{"compound": "InGaZnO4", "space_group": "R3m", "system": "(11-20) surface, 6.6 Å film", "method": "r²SCAN", "ionization potential (IP) [eV]": 6.51}
{"compound": "rubidium lead chloride (Rb₄PbCl₆)", "space_group": "R-3c", "method": "PET-MAD-S 1.6+D3(BJ) (machine-learned potential)", "heat of formation [eV/atom]": -2.09}
{"compound": "ordered InTe₀.₅Se₀.₅", "space_group": "R3m", "system": "free-standing 2D crystal, 1-layer slab", "method": "rev-vdW-DF2", "remark": "doubtful", "conduction band minimum below the vacuum level [eV]": 4.38}
{"compound": "Ta-W compound TaW", "system": "(100)-cut slab, ca. 8 Å thick", "method": "GGA-PBEsol", "electronic density of states near the Fermi level (within about 0.2 eV) [states/eV per atom]": 0.987}
{"compound": "galena (PbS)", "space_group": "Fm-3m", "system": "(110) surface, 10.4 Å thick film", "method": "GGA-PBE", "remark": "doubtful: it includes the strain energy of another functional's geometry", "surface energy σ [J/m2]": 0.45}
{"compound": "nickel manganese selenide (Ni₆MnSe₈)", "space_group": "Fm-3m", "system": "neutral V(Se) (6-fold site), simulation box of 30 atoms", "method": "GGA-PBEsol", "electronic density of states near the Fermi level (within about 0.4 eV) [states/eV per atom]": 0.857, "DOS spin polarization near EF [%]": 3.04, "maximum site-projected spin moment [μ_B]": 3.098}
{"compound": "ordered In₀.₅Ga₀.₅S", "space_group": "R3m", "system": "free-standing 2D crystal, 2L", "method": "PBE0@PBE", "calculated band gap Eg [eV]": 2.88}
{"compound": "yttrium hafnium zirconium oxide (Y₄Hf₃ZrO₁₄)", "space_group": "R-3m", "method": "SevenNet-l3i5 (machine-learned potential)", "heat of formation [eV/atom]": -3.52}
{"compound": "YNi₂B₂C", "space_group": "I4/mmm", "system": "(100) surface, 7.0 Å thick film", "method": "PET-OMat-S (machine-learned potential)", "surface energy σ [J/m2]": 2.04}
{"compound": "gallium scandium oxide (GaScO₃)", "space_group": "Cm", "system": "neutral Ga(Sc) (6-fold site), 30-atom supercell, referenced to the pure elements", "method": "SevenNet-l3i5 (machine-learned potential)", "formation energy [eV]": 4.42}
{"compound": "HfSSe", "space_group": "C2/m", "system": "free-standing 2D crystal, 1-layer slab", "method": "PBE+D3(BJ)", "direction-averaged hole mass mh (harmonic mean) [m₀]": 0.208}
{"compound": "rutile GeO₂", "system": "neutral V(Ge), 24-site supercell, μ_Ge at the Ge-rich limit", "method": "LDA", "remark": "doubtful: it includes the strain energy of another functional's geometry", "formation energy [eV]": 12.36}